DFT results

Compound, Space group, Case, Theory, Remark, Result
TaNbPd4, Cmmm, +2% biaxial strain in the (001) plane, HSEsol, -, "density of states within about 0.2 eV of the Fermi level 0.353 states/eV per atom; energy relative to the unstrained cell 16.94 meV/atom; mean in-plane stress, positive in tension 8.370 GPa"
monoclinic Co2Pt2Cu3 intermetallic, "C2/m, #12", -, HSE, -, density of states within about 0.2 eV of the Fermi level 0.306 states/eV per atom; spin polarisation near the Fermi level -25.42 %; largest spin moment on one atom 2.335 μB
cubic ErPdAs (erbium palladium arsenide), "F-43m, #216", lattice parameters set to ErPdSb values, GGA-PBEsol, -, density of states within about 0.2 eV of the Fermi level 2.851 states/eV per atom; mean Fermi velocity 0.625 10⁵ m/s; spin polarisation near the Fermi level -90.70 %; largest spin moment on one atom 2.601 μB
Zr2S3Se, Cm, -, optB86b-vdW, -, density of states within about 0.2 eV of the Fermi level 0.303 states/eV per atom
hexagonal SeTe, "P63mc, #186", -, r²SCAN, -, density of states within about 0.2 eV of the Fermi level 0.359 states/eV per atom; mean Fermi velocity 3.076 10⁵ m/s; energy relative to the P1 structure 367.5 meV/atom
Sc2OsNi, P4/mmm, -, PBEsol+SOC, doubtful, density of states within about 0.2 eV of the Fermi level 0.384 states/eV per atom
rhombohedral Co4CuAl5 intermetallic, "R-3m, #166", "biaxially strained by +3% in the (0001) plane, cell otherwise fixed", GGA-PBEsol, -, "density of states within about 0.2 eV of the Fermi level 0.601 states/eV per atom; energy relative to the unstrained cell 26.98 meV/atom; mean in-plane stress, positive in tension 11.58 GPa"
monoclinic GePd2Pt2Si3, "Pm, #6", -, GGA-PBEsol, -, density of states within about 0.2 eV of the Fermi level 0.272 states/eV per atom
orthorhombic AgIrCu2Al2 intermetallic, "Fmm2, #42", lattice parameters set to RuIrCu2Al2 values, r²SCAN, -, density of states within about 0.2 eV of the Fermi level 0.304 states/eV per atom
tetragonal B2C2Lu, "P4/mbm, #127", +1.5% [110]/[001] shear strain, WC, -, density of states within about 0.2 eV of the Fermi level 0.160 states/eV per atom
monoclinic HfS3SeTi, "Pm, #6", -, LDA, -, density of states within about 0.2 eV of the Fermi level 0.089 states/eV per atom
orthorhombic MnAlB (manganese aluminum boride), "Cmmm, #65", -, HSE, -, density of states within about 0.2 eV of the Fermi level 0.094 states/eV per atom
Ti4VN4, I4/m, -, r2SCAN+rVV10, -, density of states within about 0.2 eV of the Fermi level 0.427 states/eV per atom
Hf2ZrSe4Te2, Cm, at 2 GPa, LDA, -, density of states within about 0.2 eV of the Fermi level 0.200 states/eV per atom
cubic NbRh3B (niobium rhodium boride), "Pm-3m, #221", -, HSE, -, density of states within about 0.2 eV of the Fermi level 0.877 states/eV per atom
Ti5Ta, P-62m, +1.2% uniaxial strain along [0001], mTASK, -, density of states within about 0.2 eV of the Fermi level 1.191 states/eV per atom